First-principles data

delta-zirconium(II) hydride [Fm-3m, cubic], r2SCAN-relaxed structure by r2SCAN + SOC + Boltzmann transport with a constant relaxation time (remark: the same calculation in r2SCAN missed its lab check on Hall coefficients for a constant mean free path; the lattice has imaginary phonons at 295 K in one or more functionals) => ordinary RH at 295 K (low-field limit, negative if electron-like) -1.36 ×10⁻¹⁰ m³/C
1T'-tantalum(IV) telluride, structure optimized with r2SCAN, axes chosen so that a > c > b by LAK + Boltzmann transport with a constant mean free path (remark: the same calculation in r2SCAN missed its lab check; without dispersion, so weakly bound layers or chains may lie too far apart; so anisotropic that a polycrystal's value can lie far from the mean) => orientationally averaged weak-field ordinary Hall coefficient at 295 K -6.36 ×10⁻¹⁰ m³/C
Pb5Sc6 [Ibam, orthorhombic], geometry optimized at the r²SCAN level, axis convention c < a < b by r2SCAN + Boltzmann transport with a constant relaxation time (remark: this method missed its lab check on Hall coefficients for a constant mean free path; a component's sign depends on the scattering that is assumed) => ordinary RH (B ∥ a, B → 0, 295 K) 16.4 ×10⁻¹⁰ m³/C, low-field Hall coefficient R0 for H ∥ b at T = 295 K 14.6 ×10⁻¹⁰ m³/C, initial slope dρ_H/dB of the ordinary Hall resistivity at 295 K for B ∥ c (negative if electron-like) -0.300 ×10⁻¹⁰ m³/C, orientationally averaged weak-field ordinary Hall coefficient at 295 K 10.2 ×10⁻¹⁰ m³/C
BiPb3Pt [P42/mnm, tetragonal], r2SCAN-relaxed structure by r2SCAN + Boltzmann transport with a constant mean free path (remark: this method missed its lab check; without dispersion, so weakly bound layers or chains may lie too far apart; the mean Hall coefficient's sign depends on the scattering that is assumed; the bands' parts of the mean Hall coefficient nearly cancel, so unequal scattering could change even its sign) => ordinary RH (B ∥ a, B → 0, 295 K) 1.40 ×10⁻¹⁰ m³/C, initial slope dρ_H/dB of the ordinary Hall resistivity at 295 K for B ∥ c (negative if electron-like) -2.36 ×10⁻¹⁰ m³/C, orientationally averaged weak-field ordinary Hall coefficient at 295 K 0.145 ×10⁻¹⁰ m³/C
Y6Pt13Ga4 [Im-3m], r2SCAN structure by PBEsol + Boltzmann transport with a constant relaxation time (remark: the same calculation in r2SCAN missed its lab check on Hall coefficients for a constant mean free path; the mean Hall coefficient's sign depends on the scattering that is assumed) => ordinary RH at 295 K (low-field limit, negative if electron-like) -2.26 ×10⁻¹⁰ m³/C
AgSb3Zr5 [P63/mcm, hexagonal], r2SCAN-relaxed structure by r2SCAN + SOC + Boltzmann transport with a constant relaxation time (remark: the same calculation in r2SCAN missed its lab check on Hall coefficients for a constant mean free path; so anisotropic that a polycrystal's value can lie far from the mean) => ordinary RH (B ∥ a, B → 0, 295 K) -2.71 ×10⁻¹⁰ m³/C, initial slope dρ_H/dB of the ordinary Hall resistivity at 295 K for B ∥ c (negative if electron-like) -25.9 ×10⁻¹⁰ m³/C, orientationally averaged weak-field ordinary Hall coefficient at 295 K -10.4 ×10⁻¹⁰ m³/C
tetratin triphosphide [R-3m, rhombohedral], r2SCAN-relaxed structure by r2SCAN + SOC + Boltzmann transport with a constant mean free path (remark: the same calculation in r2SCAN missed its lab check; the mean Hall coefficient's sign depends on the scattering that is assumed) => ordinary RH (B ∥ a, B → 0, 295 K) 1.95 ×10⁻¹⁰ m³/C, initial slope dρ_H/dB of the ordinary Hall resistivity at 295 K for B ∥ c (negative if electron-like) 3.51 ×10⁻¹⁰ m³/C, orientationally averaged weak-field ordinary Hall coefficient at 295 K 2.47 ×10⁻¹⁰ m³/C
IrNb [P4/mmm, tetragonal], r2SCAN-relaxed structure by PBEsol + Boltzmann transport with a constant relaxation time (remark: the same calculation in r2SCAN missed its lab check on Hall coefficients for a constant mean free path; the lattice has imaginary phonons at 295 K in one or more functionals) => ordinary RH (B ∥ a, B → 0, 295 K) 1.51 ×10⁻¹⁰ m³/C, initial slope dρ_H/dB of the ordinary Hall resistivity at 295 K for B ∥ c (negative if electron-like) 0.970 ×10⁻¹⁰ m³/C, orientationally averaged weak-field ordinary Hall coefficient at 295 K 1.33 ×10⁻¹⁰ m³/C
LaRu3B2 [P6/mmm], r2SCAN structure by LAK + Boltzmann transport with a constant relaxation time (remark: the same calculation in r2SCAN missed its lab check on Hall coefficients for a constant mean free path) => ordinary RH (B ∥ a, B → 0, 295 K) 1.33 ×10⁻¹⁰ m³/C, initial slope dρ_H/dB of the ordinary Hall resistivity at 295 K for B ∥ c (negative if electron-like) 0.118 ×10⁻¹⁰ m³/C, orientationally averaged weak-field ordinary Hall coefficient at 295 K 0.923 ×10⁻¹⁰ m³/C
filled β-Mn-type CMo3Re2, r2SCAN-relaxed structure by HSE06 + Boltzmann transport with a constant relaxation time (remark: the same calculation in r2SCAN missed its lab check on Hall coefficients for a constant mean free path) => ordinary RH at 295 K (low-field limit, negative if electron-like) -1.42 ×10⁻¹⁰ m³/C
PdBe5 [F-43m], r2SCAN structure by HSE06 + Boltzmann transport with a constant mean free path (remark: the same calculation in r2SCAN missed its lab check) => ordinary RH at 295 K (low-field limit, negative if electron-like) 8.65 ×10⁻¹⁰ m³/C
Nb4CoSi [P4/mcc], r2SCAN structure by LAK + Boltzmann transport with a constant mean free path (remark: the same calculation in r2SCAN missed its lab check; a component's sign depends on the scattering that is assumed) => ordinary RH (B ∥ a, B → 0, 295 K) 2.25 ×10⁻¹⁰ m³/C, initial slope dρ_H/dB of the ordinary Hall resistivity at 295 K for B ∥ c (negative if electron-like) 1.00 ×10⁻¹⁰ m³/C, orientationally averaged weak-field ordinary Hall coefficient at 295 K 1.83 ×10⁻¹⁰ m³/C